{"formula": "ordered CdSiP0.5As1.5", "sg": "Cm", "case": "P1 ordered phase, 50% dissimilar pairs", "xc": "HSE06", "remark": "doubtful: it includes the strain energy of another functional's geometry", "energy relative to the C2 order [meV/atom]": 104.3}
{"formula": "ordered Zr0.5Ti0.5N", "sg": "C2/m", "xc": "mBEEF", "remark": "doubtful: it includes the strain energy of another functional's geometry", "energy relative to the C2 order [meV/atom]": -9.177}
{"formula": "TaHf3SiGe", "sg": "Ama2", "xc": "HSE06", "remark": "doubtful: it includes the strain energy of another functional's geometry", "energy relative to the C2 order [meV/atom]": -1.267}
{"formula": "Y3Sc3C2", "sg": "C2/m", "case": "C2/m order with 61% unlike pairs", "xc": "LDA", "remark": "doubtful: it includes the strain energy of another functional's geometry", "energy relative to the C2 order [meV/atom]": -5.635}
{"formula": "ordered BeSiP1.5As0.5", "sg": "P1", "case": "P1 ordered phase, 58% dissimilar pairs", "xc": "HSE06", "energy relative to the C2 order [meV/atom]": 42.77}
{"formula": "Cu4Ag2Al9", "sg": "C2/m", "xc": "SCAN+rVV10", "remark": "doubtful: it includes the strain energy of another functional's geometry", "energy relative to the C2 order [meV/atom]": 3.436}
{"formula": "WMoSrS6", "sg": "C2/m", "xc": "B3LYP", "remark": "doubtful: it includes the strain energy of another functional's geometry", "energy relative to the C2 order [meV/atom]": 2.000}
{"formula": "ZnCdMgSe2S", "sg": "P2_1", "xc": "HSE06", "energy relative to the C2 order [meV/atom]": -1.550}
{"formula": "ordered LiAlSe0.5S1.5", "sg": "Fmm2", "case": "P1 ordered phase, 67% dissimilar pairs", "xc": "SG4", "remark": "doubtful: it includes the strain energy of another functional's geometry", "energy relative to the C2 order [meV/atom]": 20.48}
{"formula": "SnCdCu2S2Se2", "sg": "P1", "case": "P1 ordered phase, 50% dissimilar pairs", "xc": "r2SCAN-L", "remark": "doubtful: it includes the strain energy of another functional's geometry", "energy relative to the C2 order [meV/atom]": 14.55}
{"formula": "ScYN2", "sg": "C2/m", "xc": "PBEsol", "energy relative to the C2 order [meV/atom]": -0.229}
{"formula": "Cd2Ge2PBi2As", "sg": "P1", "case": "P1 order with 67% unlike pairs", "xc": "SevenNet-l3i5 (machine-learned potential)", "remark": "doubtful: it relaxed to a cell whose proportions differ from the given one's by over 8%", "energy relative to the C2 order [meV/atom]": -30.29}
{"formula": "ordered Cd0.75Zn0.25Te0.5Se0.5", "sg": "Cm", "case": "P1 ordered phase, 50% dissimilar pairs", "xc": "PBEsol", "energy relative to the C2 order [meV/atom]": 2.234}
{"formula": "Al4Cu2WNb", "sg": "C222", "case": "chemically ordered, P-4m2", "xc": "SOGGA", "remark": "doubtful: it includes the strain energy of another functional's geometry", "energy relative to the C2 order [meV/atom]": 6.731}
{"formula": "InYCl6", "sg": "C2/m", "xc": "HSE06+D3(BJ)", "remark": "doubtful: it includes the strain energy of another functional's geometry", "energy relative to the C2 order [meV/atom]": -3.462}
{"formula": "BiSbTe2O7", "sg": "C2/m", "xc": "r2SCAN", "energy relative to the C2 order [meV/atom]": 1.689}